{"formula": "Y₂NiIrB₂N₂", "sg": "No. 115", "xc": "r²SCAN", "resistivity times mean free path along worst axis [×10⁻¹⁶ Ω m²]": 15.3}